Simulation summary

Calculations on amorphous Hf69Ba31 oxide with DFT (r2SCAN) (remark: a learned potential made the glass) yield a low-frequency dielectric constant of 15.7. With DFT (r2SCAN), we obtain for amorphous Ta15.4Ti6.2Te9.2O69.2 (remark: a learned potential made the glass) a low-frequency dielectric constant of 22.0. With DFT (r2SCAN), we obtain for amorphous La26Zr11.7O62.3 (remark: a learned potential made the glass) a low-frequency dielectric constant of 24.3. Calculations on amorphous Al31.7Ti6.9O61.4 with DFT (r2SCAN) (remark: a learned potential made the glass) yield a low-frequency dielectric constant of 11.2. With DFT (r2SCAN), we obtain for amorphous Zr23.2Mg20.6O34.9N21.4 (remark: a learned potential made the glass) a low-frequency dielectric constant of 22.1. Calculations on amorphous Sn17.3Si9.7Ga7.6O65.4 with DFT (r2SCAN) (remark: a learned potential made the glass) yield a low-frequency dielectric constant of 10.9. Calculations on amorphous In15.4Sn12.7Ga9.4O62.5 with DFT (r2SCAN) (remark: a learned potential made the glass) yield a low-frequency dielectric constant of 14.6. Calculations on amorphous Ta73Y27 oxide with DFT (r2SCAN) (remark: a learned potential made the glass) yield a low-frequency dielectric constant of 17.8.